Calculations on Mo-site Nb (Nb(Mo)) in rhombohedral MoS₂ with r2SCAN+rVV10 yield a Bader charge of the Nb atom in charge state -1 of 1.68 e.